LAK gives BaSr2Ag3O6 in C2/m a density of states within about 0.4 eV of the Fermi level of 0.152 states/eV per atom.